With scalar-relativistic Hartree-Fock, we obtain for a pair of neutral Mo and La atoms in vacuum (head-on impact, CM-frame energies, lowest electronic state obtained) (remark: not checked against measurements) a classical turning point at 3000 eV of 0.514 angstrom. Calculations on B2 TiRu (after r2SCAN structural relaxation) with LAK + Boltzmann transport with a constant relaxation time (remark: the same calculation in r2SCAN missed its lab check on Hall coefficients for a constant mean free path) yield a weak-field ordinary Hall coefficient at 295 K of 5.19 ×10⁻¹⁰ m³/C.